Crystal  System  Method  Remark  Result
otherwise H-terminated Si(001)-(2×1) with rebonded SB steps  reaction GeH3SiH3(g) → GeH2SiH3* + H* (dissociative adsorption) at two neighbouring rebonded atoms at a step's foot (bare Si and bare Si), 4.73 nm² supercell  transition-state theory on RPBE//r²SCAN+rVV10  r2SCAN+rVV10 missed its lab check on barriers  log10 of the reaction rate per free site in s⁻¹ from the gas at 1 Torr and 400 °C 0.0; log10 of the reaction rate per free site in s⁻¹ from the gas at 1 Torr and 600 °C 0.3; log10 of the reaction rate per free site in s⁻¹ from the gas at 1 Torr and 800 °C 0.5; log10 of the reaction rate per free site in s⁻¹ from the gas at 1 Torr and 1000 °C 0.7
amorphous SiO2 with 4.1 OH per nm²  etch step (*O)2SiF2 + H(g) → (*O)SiF2• + *OH (H• breaking the Si-O back bond, from the O side; once the site has reacted with 1 HF), at a site with one Si that starts bonded to F at 1.57, F at 1.58, O at 1.60 and O at 1.61 Å, whose 1.61 Å bond breaks, 1.45 nm² cell  transition-state theory on rev-vdW-DF2//r²SCAN+rVV10  r2SCAN+rVV10 missed its lab check on barriers; a lower path may exist; one patch of a glass that a learned potential made; one site of one small amorphous model; semilocal DFT tends to lower or remove radicals' barriers; the surface is metastable, as it has a lower form  log10 of the reaction rate per free site in s⁻¹ from the gas phase at 1 Torr and 25 °C -15.3; log10 of the reaction rate per free site in s⁻¹ from the gas phase at 1 Torr and 250 °C -6.6; log10 of the reaction rate per free site in s⁻¹ from the gas phase at 1 Torr and 600 °C -1.9